| Crystal | Space group | System | Method | Remark | Result | measured |
|---|---|---|---|---|---|---|
| the reaction N2O* → N2* + O* on Rh(111) precovered with 9.9 O per nm² | - | 1.01 nm² cell | harmonic transition-state theory on rev-vdW-DF2 | this method missed its lab check on clean surfaces' barriers; the layer rearranges into a higher form than its reference, and a lower one may exist; the barrier may be far too high, as the path may not begin at the reactant's lowest pose; the search may have missed a lower arrangement of the layer | log10 of the backward rate constant in s⁻¹ (300 °C, per site at unit coverages) -9.6 | - |
| 4H-SiC | - | Zn-for-Si substitution, at the h site of Si, total magnetic moment 1 μ_B for q = -1 and 0 μ_B for q = -2 | HSE | - | transition level above valence band (-1/-2) 1.25 eV; transition level below conduction band (-1/-2) 1.89 eV | - |
| wurtzite AlN | - | Zr-for-Al substitution next to a vacant N site, charge 0, spin 1, about Cs symmetry, nucleus: Zr with 4 N at 2.10 to 2.86 Å, part of the defect and with the most spin | DD-PBE0 on HSE06 geometries | not checked against measurements | quadrupole coupling eQVzz/h of ⁹¹Zr 20.5 MHz | - |
| melt-quenched amorphous InGaZnO$_4$ (quench rate 3 K/ps) | - | O atom (neighbours Ga at 1.81 Å (which has 4 O), In at 2.05 Å (5 O), In at 2.13 Å (6 O)), defect-free quenched configuration #7, spectral broadening 1 eV, measured ZnO peak used as the energy calibration standard | r²SCAN with a full core hole | such values missed their lab check; a learned potential made the glass | onset of the O K-edge absorption (where the cross-section reaches 0.25 Mb) 531.91 eV; centroid of the O K-edge absorption (over 528 to 548 eV) 538.41 eV; peak energy of the O K-edge absorption (the only peak) 536.1 eV | - |
| amorphous Ga2O3 | - | one Kr atom, at one cell's bottleneck, in a ring of 6 Ga and 6 O atoms, centred 1.96 Å from the nearest atom of the undisturbed glass, closest contact Kr to O 2.52 Å, at the transition state | r²SCAN+rVV10 | a learned potential made the glass; bonds of the glass change; the barrier is only a lower bound for its path; a lower path may be missing | harmonic wavenumber of the guest with the glass held still (highest mode) 220 cm-1; harmonic wavenumber of the guest with the glass held still (2nd highest mode) 140 cm-1 | - |
| amorphous Ga-Zn oxide (Ga:Zn = 2:1) | - | O atom (neighbours Ga at 1.90 Å (which has 4 O), Ga at 1.90 Å (4 O), Ga at 1.95 Å (4 O); 2.37 Å from the defect) at an O vacancy (charge +2; the missing O was bonded to 2 Ga and 2 Zn; nearest metals Ga at 2.2 Å, Zn at 2.4 Å, Ga at 2.4 Å, Zn at 2.7 Å and Zn at 2.8 Å) | LAK with a full core hole on r²SCAN geometries | such values missed their lab check; a learned potential made the glass | shift of the onset of the O K-edge absorption (relative to the same atom without the defect) -0.03 eV; shift of the centroid of the O K-edge absorption (relative to the same atom without the defect) -0.01 eV | - |
| protolytic elimination of HCl from SnClF + HF to form SnF$_2$ in the gas phase | - | - | transition-state theory with Eckart tunneling on PW6B95-D3(BJ)//ωB97X-D3(BJ) | the same calculation in ωB97M-V missed its lab check on rates; overstated, as the saddle lies below the reactants | log10 of the rate constant in cm³ molecule⁻¹ s⁻¹ (100 °C, high-pressure limit) -12.9; log10 of the rate constant in cm³ molecule⁻¹ s⁻¹ (200 °C, high-pressure limit) -12.8; log10 of the rate constant in cm³ molecule⁻¹ s⁻¹ (300 °C, high-pressure limit) -12.8; log10 of the rate constant in cm³ molecule⁻¹ s⁻¹ (400 °C, high-pressure limit) -12.8 | - |
| a-In-Ga-O (cation ratio In:Ga = 2:1) | - | In atom (bonded to 6 O; 3.63 Å from the defect) at an O vacancy (charge +2; the missing O was bonded to 2 In and 1 Ga; nearest metals Ga at 1.9 Å, In at 2.5 Å, In at 2.8 Å, In at 3.2 Å and In at 3.6 Å) | LAK on r²SCAN geometries | such values missed their lab check, which had only other elements; a learned potential made the glass; includes a lasting rearrangement of the glass | quadrupole coupling C_Q of ¹¹⁵In 188 MHz | - |
| AlN, layered hexagonal, buckling suppressed by constraint, cation-site dopants In (4.17%) and Gd (4.17%) | - | stress-free, Al$_{44}$In$_2$Gd$_2$N$_{48}$ SQS supercell, one configuration | GGA-PBEsol | not checked against measurements | lattice constant a 3.350 Å; lattice constant c 4.246 Å | - |
| amorphous InGaZnO_x (In/Ga/Zn molar ratio 5/1/3) | - | H atom (neighbours Ga at 1.65 Å (which has 3 O), Zn at 1.74 Å (3 O); nearest O at 2.56 and 2.68 Å) at an O vacancy holding one H (charge +1; as H on metal; the missing O was bonded to 1 In, 1 Ga and 1 Zn; nearest metals Ga at 1.7 Å, Zn at 1.8 Å, In at 2.3 Å, Zn at 3.4 Å and In at 3.5 Å) | r²SCAN | such values missed their lab check, which had only other elements; a learned potential made the glass | quadrupole coupling C_Q of ²H 0.070 MHz; field-gradient asymmetry η 0.47 | - |
| α-cristobalite SiO2(101) with 4.9 single silanols per nm² | - | reaction O-H* + Si3H8 → O-SiH2(SiH3)* + SiH4 (first ligand exchange), 1.63 nm² cell | RPBE//r²SCAN+rVV10 | not checked against measurements | adsorption energy before reaction (negative if bound) 0.33 eV; reaction energy (from the separated reactants to the separated products) -0.58 eV; reaction energy (from the separated reactants to the separated products, at the best site found) -0.49 eV; reaction energy (from the separated reactants to the adsorbed products, before desorption) -0.43 eV; desorption energy of the gaseous product -0.14 eV | - |
| tetragonal SrTiO3 | I4/mcm | Rh on Ti's site, net spin 2 μB at charge +1 and 1 μB at charge 0 | r²SCAN | depends on the cell's size; may include a distortion of the host itself | mass-weighted displacement ΔQ between the charge states (+1/0) 1.56 amu^½ Å; largest displacement of an atom between the charge states (+1/0) 0.08 Å | - |
| bare β-Si3N4(0001) | - | band of the antisymmetric C-H stretch of CH3 bonded to N (the highest in wavenumber of 3 such; one mode per cell) at the reacting site after the step SiMe3(NMe2) → SiMe3* + NMe2*, 1.5 nm² cell | r²SCAN+rVV10 | not checked against measurements; the product may have lower forms | infrared intensity (per cell, field normal to the surface) 0.3 km/mol | - |
| W | Im-3m | (211) surface, unreconstructed | r²SCAN+rVV10 on rescaled PBEsol geometries | not checked against measurements | surface energy 4.09 J/m2 | W (Im-3m): mean surface energy = 2.9 J/m² (crystal-vapor) |
| neutral Sc–N bond hydrolysis in ScCl$_2$(H$_2$O)–NHSc(OH)$_2$(H$_2$O) (ScN cluster model) in water | - | hydrolysis in pure water, 3 additional explicit water molecules | ωB97M-V/SMD//B3LYP-D4 | this method missed its lab check; the change with temperature is unreliable; the metal has fewer neighbors than in many solids, so may react far more easily than its film; the metal may hold too few waters; ωB97M-V's barriers on metals are below measured ones; forms with a further bridge, which can be much lower, were left out | Gibbs energy barrier at 80 °C (largest rise from the reactants or any minimum reached first) 70.0 kJ/mol; log10 of the Eyring rate per bond in s⁻¹ (80 °C, in pure water) 2.5; Gibbs energy barrier at 160 °C (largest rise from the reactants or any minimum reached first) 72.2 kJ/mol; log10 of the Eyring rate per bond in s⁻¹ (160 °C, in pure water) 4.2 | - |
| bond-breaking step HCOOH* → COOH* + hydrogen adatom on molybdenum (321) with a preadsorbed (CH$_3$)$_3$CN density of 3.0 nm⁻² | - | surface cell area 1.67 nm² | r²SCAN+rVV10//rev-vdW-DF2 | the same calculation in rev-vdW-DF2 missed its lab check on clean surfaces' barriers; the layer has a lower arrangement that the search missed; counts from the reactant's rearranged layer; the search may have missed a lower arrangement of the layer; the clean surface's cell may differ in width | energy of the transition state less that on the clean surface, both relative to the gas 0.17 eV | - |